Task: estimate the SOGGA11 result for a neutral germanium-on-aluminum antisite defect (next to 3 Ge and 1 Pt) in Y$_2$PtAl$_6$Ge$_4$ (space group R-3m, no. 166) (52-atom cell).
Answer: density of states within about 0.4 eV of the Fermi level 0.268 states/eV per atom

Q: What does HSE give for Ti$_4$NbGa$_3$ (space group I4/mcm, no. 140)?
A: The density of states within about 0.4 eV of the Fermi level is 0.474 states/eV per atom, the spin polarisation near the Fermi level is 4.96 % and the largest spin moment on one atom is 0.673 μB.